First-principles data

[r2SCAN+rVV10] amorphous tin germanium indium gallium oxide (Sn0.31Ge0.28In0.22Ga0.19O1.795) (remark: a learned potential made the glass): harmonic heat capacity (100 K) = 0.176 J/(g K), harmonic heat capacity (150 K) = 0.261 J/(g K), harmonic heat capacity (200 K) = 0.327 J/(g K), harmonic heat capacity (250 K) = 0.378 J/(g K), harmonic heat capacity (300 K) = 0.416 J/(g K), harmonic heat capacity (400 K) = 0.466 J/(g K)